Calculated properties

Within PBEsol, HNiOCl (#186) is found to have an energy of formation of -0.79 eV per atom. Within r²SCAN, Pd2Cu7 (P-31m) is found to have an energy of formation of -0.05 eV per atom. Within HSE06, SrSbS$_{2}$I (#11) is found to have an energy of formation of -1.21 eV per atom. Within r²SCAN, Fr$_{9}$Bi$_{2}$Sb (#71) is found to have an energy of formation of -0.43 eV per atom. Within MACE-MPA-0 (machine-learned potential), Ca$_{3}$MgHg$_{4}$As$_{4}$ (#1) is found to have an energy of formation of -0.50 eV per atom. PtPdSe$_{2}$S$_{2}$ (#12) was studied in SevenNet-l3i5 (machine-learned potential) (remark: doubtful: it includes the strain energy of another functional's geometry), where its energy of formation equals -0.30 eV per atom. Within r²SCAN+SOC, Tl2Pb2Se3 (C2/m) (remark: doubtful: it includes the strain energy of another functional's geometry) is found to have an energy of formation of -0.47 eV per atom. SiGeC$_{2}$ (#8) was studied in PET-OMat-S (machine-learned potential), where its energy of formation equals 0.06 eV per atom. Within vdW-DF3-opt2, Y$_{3}$Cu$_{4}$Zn$_{2}$ (#12) (remark: doubtful: it includes the strain energy of another functional's geometry) is found to have an energy of formation of -0.33 eV per atom. Within r²SCAN, Hf$_{2}$ZrNbN$_{4}$ (#166) is found to have an energy of formation of -1.72 eV per atom. Within PBEsol, WSi (#129) is found to have an energy of formation of -0.34 eV per atom. Within r²SCAN, Co4Ni4CuRu5 (Pm) (remark: doubtful) is found to have an energy of formation of 0.19 eV per atom. Within PBEsol, CdMg$_{4}$ZnTe$_{6}$ (#8) is found to have an energy of formation of -0.67 eV per atom. CdZn$_{2}$STe$_{2}$ (#21) was studied in PBEsol, where its energy of formation equals -0.34 eV per atom. Within r²SCAN+SOC, Ca$_{3}$Au$_{9}$Sn$_{2}$ (#12) (remark: doubtful: it includes the strain energy of another functional's geometry) is found to have an energy of formation of -0.52 eV per atom. Ba$_{3}$NF$_{3}$ (#11) was studied in PBEsol, where its energy of formation equals -2.67 eV per atom. Within LAK, KLaTa$_{2}$O$_{6}$ (#225) (remark: doubtful: it includes the strain energy of another functional's geometry) is found to have an energy of formation of -3.08 eV per atom. Y2HfGa2 (P4/mbm) was studied in HSE06 (remark: doubtful: it includes the strain energy of another functional's geometry), where its energy of formation equals -0.54 eV per atom. Within r²SCAN, Ti2MoAl8Ni (P3m1) is found to have an energy of formation of -0.33 eV per atom. Within r²SCAN, Hf$_{3}$VN$_{4}$ (#221) (remark: not the ground state) is found to have an energy of formation of -1.77 eV per atom. LiBrF$_{4}$ (#82) was studied in rMS-RPBEl (remark: doubtful: it includes the strain energy of another functional's geometry), where its energy of formation equals -1.46 eV per atom. Within r²SCAN+D3(BJ), HfTaAg (#129) is found to have an energy of formation of -0.05 eV per atom. RbLiPbCl$_{6}$ (#149) was studied in r²SCAN, where its energy of formation equals -1.45 eV per atom. K$_{4}$InBr$_{5}$ (#87) was studied in SCAN+rVV10 (remark: doubtful: it includes the strain energy of another functional's geometry), where its energy of formation equals -1.85 eV per atom. LiSrAs (#62) was studied in WC, where its energy of formation equals -1.05 eV per atom. Within r²SCAN, a sheet of Zr$_{4}$S$_{7}$Se (#8) (1-layer) (remark: doubtful: it includes the strain energy of another functional's geometry) is found to have an energy of formation of -1.78 eV per atom. Sc2Cu6Ge (C2/m) was studied in PBEsol, where its energy of formation equals -0.25 eV per atom. Mn$_{4}$Co$_{4}$SiGe$_{3}$ (#6) was studied in r²SCAN, where its energy of formation equals -0.31 eV per atom. A sheet of CoSe (cobalt(II) selenide) (#166) (1-layer) was studied in r²SCAN (remark: doubtful: it includes the strain energy of another functional's geometry), where its energy of formation equals -0.13 eV per atom. Mg$_{4}$Hf$_{4}$SbAs$_{3}$ (#38) was studied in PBEsol, where its energy of formation equals -0.53 eV per atom. Within r²SCAN+rVV10, Sn$_{4}$Ge$_{4}$SeS$_{3}$Te$_{4}$ (#8) is found to have an energy of formation of -0.24 eV per atom. Within HSE06, Ta$_{2}$Ni$_{3}$Zn (#194) (remark: doubtful: it includes the strain energy of another functional's geometry) is found to have an energy of formation of -0.09 eV per atom.